According to r2SCAN, KPbBiTeO₆ [P2₁] has an E_f of -1.37 eV per atom.
According to r2SCAN, Ta₄Ga₂C [Pbam] has an E_f of -0.38 eV per atom.
At the r2SCAN level, Be₂GaGeSiN₅ [Cmc2₁] shows an E_f of -0.94 eV per atom.
At the r2SCAN+U+rVV10 level, Ni(NO3)2 [P-1] shows an E_f of -0.56 eV per atom. In experiments on Ni(NO3)2 (phase not stated), the formation enthalpy is -99.2 kcal/mol, or -0.478 eV/atom (298 K).